First-principles data

monoclinic CoRhMg2Sb2 (space group No. 15) by HSE06 -> average DOS within approximately ±0.4 eV of the Fermi level 0.257 states/eV per atom, spin polarization around the Fermi energy -0.35 %, largest single-site spin moment (m_max) 1.898 μB
orthorhombic AlNi2 (space group No. 62) by TM -> average DOS within approximately ±0.4 eV of the Fermi level 0.627 states/eV per atom
tetragonal GaIr2Ca2Si (space group No. 99), neutral Si antisite on the Ga site, 24-atom supercell by HSE06 -> average DOS within approximately ±0.4 eV of the Fermi level 0.344 states/eV per atom
tetragonal Pd2Nb5 (space group No. 139), neutral C interstitial, 35-atom supercell by HSE06 -> average DOS within approximately ±0.4 eV of the Fermi level 0.668 states/eV per atom
SnGe2 (space group Pmm2), neutral Ge vacancy (site 4 of 8), 24-atom cell by PBEsol -> average DOS within approximately ±0.4 eV of the Fermi level 0.277 states/eV per atom
tetragonal Ru5V4Zr (space group No. 123), neutral H interstitial, 40-atom supercell by r2SCAN+rVV10 -> average DOS within approximately ±0.4 eV of the Fermi level 1.004 states/eV per atom
orthorhombic AgIn (space group No. 51) by LDA -> average DOS within approximately ±0.4 eV of the Fermi level 0.273 states/eV per atom, mixing energy relative to Ag and In in the P63/mmc structure -21.81 meV/atom
WTi2SiC4 (space group Pm), neutral W vacancy (site 2 of 2), 32-atom cell by AM05 -> average DOS within approximately ±0.4 eV of the Fermi level 0.281 states/eV per atom
tetragonal In2Mg4N (space group No. 141), neutral In vacancy, 28-atom supercell by r2SCAN -> average DOS within approximately ±0.4 eV of the Fermi level 0.217 states/eV per atom
Pt2Sn3 (space group P63/mmc), Al substituting for Sn (10-fold site), 16.7% Al by LDA -> average DOS within approximately ±0.4 eV of the Fermi level 0.315 states/eV per atom
tetragonal Mo5W3 (space group No. 99), neutral W antisite on the Mo site (site 1 of 4), 32-atom supercell by PBEsol -> average DOS within approximately ±0.4 eV of the Fermi level 0.604 states/eV per atom
orthorhombic TaSi2C3 (space group No. 36) by HSE12s -> average DOS within approximately ±0.4 eV of the Fermi level 0.201 states/eV per atom
MgScPdNi (space group F-43m), neutral Mg vacancy, 32-atom cell by r2SCAN+rVV10 -> average DOS within approximately ±0.4 eV of the Fermi level 0.588 states/eV per atom
tetragonal Au5Ba2Ge3 (space group No. 115) by r2SCAN -> average DOS within approximately ±0.4 eV of the Fermi level 0.318 states/eV per atom
TaNbSi2P2 (space group P4mm), C substituting for P (next to 4 Nb, 4 P and 1 Ta), 1 in 16 by r2SCAN -> average DOS within approximately ±0.4 eV of the Fermi level 0.221 states/eV per atom
hexagonal PdSrSb (space group No. 194), neutral B interstitial, 24-atom supercell by HSE06 (remark: doubtful) -> average DOS within approximately ±0.4 eV of the Fermi level 0.225 states/eV per atom